Simulation summary

| crystal | symmetry | case | functional | result |
|---|---|---|---|---|
| Li2SrNb2O7 | I4/mmm | - | WC | hole eff. mass (directional harmonic avg.) 1.671 m0 |
| Cd5HgSTe5 | Cm | - | GLLB-SC | hole eff. mass (directional harmonic avg.) 0.199 m0 |
| Zr3Cl4F2 | - | sheet | AM05 | hole eff. mass (directional harmonic avg.) 0.492 m0 |
| ordered Zr0.5Ti0.5O2 | Pc | (010) in-plane biaxial strain of -3.6% | LDA | hole eff. mass (directional harmonic avg.) 1.520 m0; strain energy 24.57 meV per atom |